First-principles data

Compound  Symmetry  Theory  Mean electron mass [electron masses]
Bi(NO3)3  P2_1/c, #14  r2SCAN+rVV10  6.50
Ag2CuAsS4  I-4, #82  r²SCAN  0.16
CaMgSiO4 olivine  -  r²SCAN  0.48
NiNb2Te2O10  P-1  r2SCAN+U  1.50
manganese fluoride MnF4  Cmce, #64  r2SCAN+U+rVV10  2.50
rubidium sodium manganese bromide Rb3NaMn2Br8  P-3m1, #164  r2SCAN+U+rVV10  0.48
lithium molybdenum sulfide LiMoS2  P-1, #2  r²SCAN  1.20
WNCl3  P-1, #2  r2SCAN+rVV10  5.70
Sr3NF3  Pm-3m  r²SCAN  0.46
C14H18Cl2N6O6  P-1, #2  r2SCAN+rVV10  6.60
PdAuTeO6  C2/c, #15  r²SCAN  1.20
sodium zinc iron oxide Na4ZnFeO6  C2, #5  r2SCAN+U  20.00
Li3SbO3  I-43m, #217  r²SCAN  1.80
C14H20O3  P-1, #2  r2SCAN+rVV10  4.10
iron scandium titanium oxide FeSc2TiO6  P1, #1  r2SCAN+U  7.90
potassium cadmium chloride K3Cd2Cl7  I4/mmm, #139  r2SCAN+rVV10  0.49